r2SCAN meta-GGA gives Ni₃BeS₄ (space group P4̄m2, tetragonal) (remark: the magnetic order is undecided) a largest atomic moment of 0.42 μB, a magnetisation of 0.00 T, a size of the spin polarisation at Fermi level of 0.0 % and a lead of parallel spins over the best other order of -1 meV per magnetic atom.
r2SCAN+U predicts that Fe₃Br₅F₂ (space group P2/m, monoclinic) has a volume of 25 Å³ per atom.
DFT (PBE) gives CdCaGe (space group P6₃mc, hexagonal) a formation energy of -0.5 eV per atom.
DD-r2SCANH with spin-orbit coupling gives ZnRbP₃O₉ (space group R3, rhombohedral) an excess of the least direct gap over the band gap by DD-r2SCANH of 0.33 eV.
r2SCAN+rVV10 gives TaRhSn (space group P63/mmc) a calculated band gap of 0.0 eV.
r2SCAN+rVV10 gives cubic perovskite potassium magnesium hydride a density of 1.75 g/cm³, an energy above competing phases of -19 meV/atom and a cohesive energy of 2.33 eV/atom.
r2SCAN+U predicts that perovskite rubidium cobalt trifluoride has a volume of 14 Å³ per atom.
r2SCAN meta-GGA gives MoLi₂NF₅ (space group P1̄, triclinic) a lead of parallel spins over the best other order of -62 meV per magnetic atom.